Task: estimate the r2SCAN + a wind-force scattering model result for the hop of a single Ni impurity into an adjacent Mo vacancy in molybdenum (Im-3m) (jump distance 2.73 Å, fractional displacement (0.5, 0.5, 0.5)) (remark: this method missed its lab check; its sign is often wrong in transition metals).
Answer: electromigration wind-force coefficient K, Z*_wind × ρ, with j parallel to the jump vector (negative = force in the direction of electron flow) -136 uOhm cm

Task: estimate the r2SCAN ΔSCF on r2SCAN+rVV10 geometries result for an O atom (bonded to H and C; donating an H bond to F) of intact adsorbed acetic acid on fluorinated m-HfO2(-111) at a coverage of 18.3 F atoms nm⁻² (adsorbate coverage of 0.76 per nm²) (remark: not checked against measurements; the surface is metastable, as it has a lower form; a bond of the surface opens).
Answer: change in oxygen 1s binding energy from that of oxygen bonded to hydrogen and carbon in AcOH vapor 0.53 eV, initial-state part of the O 1s shift (relative to O bonded to H and C in gaseous AcOH) 1.93 eV and final-state (screening) part of the O 1s shift (relative to O bonded to H and C in gaseous AcOH) -1.40 eV

Q: What does HSE give for amorphous oxide of indium, gallium and zinc, metal atomic ratio 3:1:1 (remark: a learned potential made the glass; not checked against measurements)?
A: The average effective electron mass is 0.238 m_e.

Q: What does r2SCAN+rVV10 give for a surface Cu atom (bonded to 9 Cu, and to S of the adsorbate; 0.1 Å above the adsorbate-free surface's top heavy atom; one of 3 alike) beside intact adsorbed SH on bare Cu(111) (coverage 1.14 per nm²)?
A: The min. Cu-Cu bond distance is 2.49 Å, the d_max(Cu–Cu) is 2.61 Å and the distance from surface Cu to the bonded S atom of the adsorbate is 2.27 Å.

Q: What does HSE06 + Boltzmann transport with a constant relaxation time give for Pd3Bi2S2 (I213) (r2SCAN structure) (remark: the same calculation in r2SCAN missed its lab check on Hall coefficients for a constant mean free path)?
A: The ordinary Hall effect (OHE) coefficient at 295 K (weak field, negative for electrons) is 9.29 ×10⁻¹⁰ m³/C.

Task: estimate the r2SCAN+rVV10 result for wurtzite GaN with In on 16.7% of the cation sites ((0001) film at +3% biaxial strain, one quasi-random Ga40In8N48 cell) (remark: not checked against measurements).
Answer: longitudinal acoustic velocity along c (open circuit) 7.25 km s⁻¹

Q: What does LAK on r2SCAN geometries give for an In atom (bonded to 5 O; 3.31 Å from the defect) at interstitial H (charge -1; as H on metal; nearest metals In at 1.8 Å, In at 2.0 Å, In at 3.0 Å, Ga at 3.0 Å and Zn at 3.2 Å) in amorphous In-Ga-Zn oxide (In:Ga:Zn = 2:1:2) (remark: such values missed their lab check, which had only other elements; a learned potential made the glass; usually not the lowest form at this charge)?
A: The C_Q(¹¹⁵In) is -175 MHz.

Q: What does RPBE//rev-vdW-DF2 give for the reaction Rh(hfac)(CO)2(g) + 11/2 H2(g) → Rh(s) + CF3CHO(g) + 3 CO(g) + 2 CH4(g) + 3 HF(g) (hfac: hexafluoroacetylacetonate) (remark: this method missed its lab check, putting depositions too far uphill)?
A: The electronic energy of reaction is -2.06 eV, the free energy of reaction, ΔG_r, at 200 °C and a partial pressure of 1 bar for each gas is -3.99 eV, the free energy of reaction, ΔG_r, at 300 °C and a partial pressure of 1 bar for each gas is -4.50 eV and the free energy of reaction, ΔG_r, at 400 °C and a partial pressure of 1 bar for each gas is -4.99 eV.

Task: estimate the ωB97M-V//ωB97X-D3(BJ) result for the reaction Co(CO)2(NO)(PH3)(g) + e⁻ → Co(CO)(NO)(PH3)⁻(g) + CO(g) (remark: not checked against measurements; spin-contaminated).
Answer: thermodynamic energy threshold E_thr at 0 K 0.26 eV

Task: estimate the r²SCAN result for an O atom (bonded to 1 In and 3 Zn at 1.87 to 2.31 Å) in non-crystalline In–Ga–Zn oxide with [In]:[Ga]:[Zn] = 2:1:3 (defect-free, melt-quenched sample 1) (remark: such values missed their lab check; a learned potential made the glass).
Answer: C_Q(¹⁷O) 2.28 MHz and electric field gradient asymmetry parameter 0.58

Q: What does r2SCAN+rVV10 on rescaled PBEsol geometries give for the step running along the [1-11] direction on the (110) facet of ruthenium aluminide (Pm-3m) (unreconstructed, monatomic step, from vicinal (4 3 -1), terrace width 8.5 Å) (remark: run without spin, though a magnetic state lies lower; such dipoles came out smaller than the few measured ones)?
A: The step dipole per period along the edge (positive values lower the work function) is 0.085 D.

Q: What does HSE06 on r2SCAN geometries give for an O atom (neighbours Ga at 1.90 Å (which has 4 O), Ga at 1.91 Å (4 O), Ga at 2.00 Å (5 O); 2.62 Å from the defect) at an O vacancy (charge +1; the missing O was bonded to 3 Ga; nearest metals Ga at 1.8 Å, Ga at 1.8 Å, Ga at 1.9 Å, Ga at 3.4 Å and Ga at 3.5 Å) in amorphous Ga2O3 (remark: a learned potential made the glass; this form is never the stable one in HSE06)?
A: The s-orbital spin population in the atom's PAW sphere is 0.008 electrons and the p-orbital spin population in the atom's PAW sphere is 0.062 electrons.